{"compound": "fluorite CaF2(111) surface", "system": "top layer F, then Ca, from the bulk band edges", "method": "r2SCAN", "electron affinity [eV]": 0.6}
{"compound": "Sb2AsS2(10-1) surface", "space_group": "C2/m", "system": "top layer S, then Sb and As, from the bulk band edges", "method": "HSE06", "electron affinity [eV]": 4.5}
{"compound": "AgRb2Cl3(101) surface", "space_group": "Pnma", "system": "top layer Ag, then 2 Cl, from the bulk band edges", "method": "HSE06", "electron affinity [eV]": 2.5}
{"compound": "Zn2CaP2(10-12) surface", "space_group": "P-3m1", "system": "top layer P, then Zn, from the bulk band edges", "method": "HSE06", "electron affinity [eV]": 3.2}
{"compound": "Ga2GeO4(100) surface", "space_group": "Ama2", "system": "top layer GeO, then O, from the bulk band edges", "method": "r2SCAN", "electron affinity [eV]": 3.0}
{"compound": "CdHgTe2(31-3) surface", "space_group": "Cm", "system": "top layer CdHgTe2, then CdHgTe2, from the bulk band edges", "method": "HSE06", "electron affinity [eV]": 4.7}
{"compound": "SnNiF6(10-11) surface", "space_group": "R-3", "system": "top layer half a layer of Ni, then F, from the bulk band edges", "method": "HSE06", "electron affinity [eV]": 4.6}
{"compound": "Na2UO5B(110) surface", "space_group": "Cmcm", "system": "top layer O, then O, from the bulk band edges", "method": "r²SCAN+U", "electron affinity [eV]": 2.8}